First-principles data

C5FeSe5 (No. 15) | rVV10 | electron effective mass: 2.78 electron masses
GeSc2Te4 (No. 119) | r²SCAN | electron effective mass: 0.46 electron masses
CaBi2O6 (P-31m), -1% biaxial strain in the (10-10) plane | mBJ | electron effective mass: 0.56 electron masses
MoO12W3 (No. 25), (010)-plane biaxial strain: -0.5% | r²SCAN (remark: doubtful) | electron effective mass: 0.27 electron masses